DFT results

According to r²SCAN+rVV10//rev-vdW-DF2, the dissociation of AlH(CH3)2* into AlH(CH3)* and CH3* on the Al-terminated RuAl(100) slab precovered by PF3 at 1.9 per nm² (in-plane cell area 1.07 nm²) (remark: this method puts whole depositions too far uphill; it may split as it lands) has a ΔrE for separately adsorbed species of 0.64 eV.

At the optB88-vdW//rev-vdW-DF2 level, the dissociation of adsorbed SiCl2CH3 into adsorbed SiClCH3 and Cl on Ni/Si-terminated NiSi(010) (b < a < c setting) (remark: not checked against measurements) shows a ΔrE for separately adsorbed species of -0.54 eV.